DFT results

Q: What does PW91 give for a rock salt zinc monoxide(110) slab (No. 225) (slab thickness = 7.7 Å)?
A: The vacuum work function is 5.07 eV.
When ZnO (P63mc) is measured, the work function is 4.45 eV (bulk, approximate).

Task: estimate the DFT-PBEsol result for the (11-20) surface of MgNiO2 (R-3m) (4.5 Å film).
Answer: EA 3.94 eV

Q: What does PET-OMat-S+D3(BJ) (machine-learned potential) give for the neutral Hg vacancy in ZnHgCdSe3 (No. 44) (relative to the pure elements, supercell of 30 atoms)?
A: The energy of formation is 1.96 eV.

Q: What does DFT-PBE give for ordered GeTe0.75S0.25 (No. 160) (remark: doubtful: the gap is so narrow that the bands may be inverted)?
A: The harmonic mean of the directional hole effective masses is 0.059 m₀.

Task: estimate the DFT-PBE result for neutral Ti on the Zr site in ordered Zr0.5Ti0.5N (No. 166) (relative to the pure elements, supercell of 32 atoms).
Answer: energy of formation 0.13 eV

Q: What does DFT-PBEsol give for the neutral H vacancy (site 1 of 2) in alpha-LiH2N (64-atom host supercell)?
A: The mean radial displacement of the defect's first coordination shell (positive outward) is 0.030 angstrom and the largest displacement of a host atom is 0.477 angstrom.

Task: estimate the DFT-PBEsol result for a substitutional vanadium impurity at the Ti site (site 1 of 2) in ordered Zr0.4Ti0.6N (No. 166) (1-in-12 replacement).
Answer: density of states within about 0.4 eV of the Fermi energy 0.384 states/eV per atom

Q: What does PBE0@PBE give for a GeSi2N4(010) slab (No. 11) (slab thickness = 5.9 Å)?
A: The EA is 3.71 eV.

Task: estimate the DFT-PBEsol result for the neutral Si vacancy (site 2 of 2) in TiSi3C4 (No. 25) (32-atom host supercell) (remark: doubtful).
Answer: net spin magnetization integrated over the cell 2 μ_B and maximum site-projected spin moment 0.215 μ_B

Task: estimate the DFT-PBE result for Ge5C3 (No. 215).
Answer: formation energy per atom 0.60 eV per atom

Q: What does PBE0 give for thortveitite-type dimanganese diphosphate (remark: not the ground state)?
A: The theoretical band gap is 5.27 eV.

Q: What does MACE-MPA-0 (machine-learned potential) give for a ZnMg2(001) slab (No. 15) (slab thickness = 7.5 Å)?
A: The surface energy σ is 0.55 J/m2.

Q: What does vdW-DF-C09 give for a two-dimensional structure of VLuAs2Cl2 (No. 6) (1L) (remark: doubtful)?
A: The ionization potential (IP) is 5.48 eV.

Q: What does PET-OMat-S (machine-learned potential) give for Pt3Ge2 (No. 63)?
A: The formation energy per atom is -0.43 eV per atom.

Task: estimate the RPBE result for a TiCo(110) slab (No. 221) (slab thickness = 16.6 Å) (remark: doubtful: it includes the strain energy of another functional's geometry).
Answer: surface energy σ 1.71 J/m2

Q: What does DFT-PBE give for the (100) surface of PtNiSi2 (Pmn21) (7.0 Å film)?
A: The nearest-neighbor distance averaged over all atoms is 2.322 angstrom, the slab thickness between the outermost nuclei is 5.277 angstrom and the minimum atomic pair distance r_min is 2.247 angstrom.

Task: estimate the WC result for a two-dimensional structure of NbS2 (niobium(IV) sulfide).
Answer: density of states within about 0.4 eV of the Fermi energy 0.689 states/eV per atom

Q: What does DFT-PBEsol give for a NbRuSr2O6(100) slab (No. 87) (slab thickness = 8.4 Å)?
A: The vacuum work function is 4.01 eV.

Q: What does PBE+D4 give for the neutral Al vacancy (site 4 of 4) in Al4Ga2PAs5 (No. 8) (relative to the pure elements, supercell of 36 atoms) (remark: doubtful: it includes the strain energy of another functional's geometry)?
A: The energy of formation is 3.90 eV.

Task: estimate the DFT-PBE result for a NiRuGe2(100) slab (No. 4) (slab thickness = 9.5 Å).
Answer: density of states at the Fermi level 0.599 states/eV per atom

Q: What does DFT-PBEsol give for GeHf2SnO8 (No. 115)?
A: The formation energy per atom is -2.42 eV per atom.

Q: What does DFT-PBE give for CsCl-type ruthenium monoaluminide?
A: The density of states within about 0.2 eV of the Fermi energy is 0.807 states/eV per atom and the average v_F is 5.469 10⁵ m/s.

Task: estimate the vdW-DF-C09 result for neutral W on the Si site (site 1 of 2) in WSiC2 (No. 156) (relative to the pure elements, supercell of 32 atoms) (remark: doubtful: it includes the strain energy of another functional's geometry).
Answer: energy of formation 2.34 eV

Task: estimate the PBE+D3(BJ) result for an alpha-quartz silicon(IV) oxide(0001) slab (slab thickness = 7.4 Å) (remark: doubtful: it includes the strain energy of another functional's geometry).
Answer: surface energy σ 2.34 J/m2
When SiO2 (quartz, P3121) is measured, the mean surface energy is 0.78 J/m² (powder).